AlGe2TaO6 [Fm-3m]
functional: LDA
calculated band gap: 2.00 eV

trigonal Cu<sub>2</sub>Al<sub>3</sub> [#164], (0001) biaxial strain, ε = -1.6%
functional: r2SCAN
density of states within about 0.2 eV of the Fermi level: 0.200 states/eV per atom
energy relative to the unstrained cell: 6.993 meV/atom
mean in-plane stress, positive in tension: -4.979 GPa